HfSc2MnSe6 (R3, No. 146); r²SCAN+rVV10; volume 24 Å³/atom